Computed values

r2SCAN+SOC run on GeSi7C7Sn [R3m] finished: N(E) within ~0.4 eV of EF = 0.086 states/eV per atom
PET-MAD-S 1.6 (machine-learned potential) run on cubic Cs2ScAgF6 (110) surface [Fm-3m], 12.6 Å film finished: surface formation energy = 0.40 J m-2
r2SCAN run on rhombohedral InBiO2 [R-3m] finished: lattice parameter a = 3.352 angstrom, c = 20.72 angstrom
BLYP run on Ba2In2O5 [Ima2], Ge substituting for In (6-fold site), 1 in 8 (remark: doubtful: it includes the strain energy of another functional's geometry) finished: substitution energy = 1.28 eV
r2SCAN+rVV10 run on tetragonal TiRh2Al (100) surface [I4/mmm], 8.2 Å film finished: work function = 4.51 eV
PBEsol run on AuCu2Sn3 [P63/mmc], In substituting for Sn (next to 3 Au and 3 Cu), 1 in 18 finished: lattice parameter a = 4.176 angstrom, c = 15.57 angstrom, average nearest-neighbor distance at the 6-coordinate dopant site = 2.762 angstrom, relative change in mean atomic volume = -0.185 %
PBEsol run on Mg2Cd3Se2Te3 [Imm2], (010) surface, 6.7 Å film finished: conduction band minimum below the vacuum level = 3.97 eV
vdW-DF run on orthorhombic Ca2SnO4 [Pbam] finished: calculated widest band gap in the vicinity of the Fermi level = 3.045 eV, calculated HOMO-LUMO energy gap ΔEHL = 3.045 eV [measured: band gap = 5.05 eV]
HSE06 run on rhombohedral ordered PbS0.5Te0.5 [R3m] finished: formation energy = -0.43 eV per atom
PBEsol run on monoclinic Rh2NiAl3 [P2/m] (remark: doubtful: the cells may differ in a second way, such as a distortion that only some of them made, so their differences needn't come from the stated change) finished: N(E) within ~0.4 eV of EF = 0.371 states/eV per atom
r2SCAN run on rhombohedral Zr2Ni3Ir [R-3m] finished: N(E) within ~0.4 eV of EF = 0.905 states/eV per atom
r2SCAN run on SrRuRhP2 [I-4m2], (100) surface, 7.9 Å film finished: calculated VBM–CBM gap = 0.00 eV